According to r2SCAN, ZrNb7In20 (space group Pmm2) has a density of 8.23 g/cm³, an energy above competing phases of 1 meV/atom, a cohesive energy of 3.69 eV/atom and a states at Fermi level of 0.46 per eV per atom. According to r2SCAN, K7CuSi8 (space group Pa-3) has a density of 1.97 g/cm³, an energy above competing phases of 7 meV/atom and a cohesive energy of 3.07 eV/atom.